{"formula": "HfZr2TiNbN5", "sg": "Imm2", "xc": "LDA", "remark": "doubtful: it includes the strain energy of another functional's geometry", "mixing enthalpy with respect to Imm2 HfTi3NbN5 and Imm2 HfZr3NbN5 [meV per atom]": 16.55}